Task: estimate the MACE-MPA-0 (machine-learned potential) result for rhombohedral MgCd2Zn2O5 [R3m, #160].
Answer: elastic stiffness constant C44 23.28 GPa

Q: What does PET-OMAD-S (machine-learned potential) give for Si2CGe [Pmn21]?
A: The heat of formation is 0.1 eV atom⁻¹.

Q: What does DFT-PBE give for trigonal W2MoN3 [P3m1, #156] (+1% biaxial strain in the (0001) plane)?
A: The lattice parameter a is 2.960 Å, the cell length c is 19.04 Å, the calculated density is 11.62 g cm⁻³, the average nearest-neighbor distance is 1.993 Å, the d_min(Mo–first shell) is 1.979 Å and the largest Mo–ligand distance in the first coordination shell is 2.063 Å.

Task: estimate the PET-OMAD-S (machine-learned potential) result for hexagonal HfTaN2 [P-6m2, #187].
Answer: heat of formation -1.6 eV atom⁻¹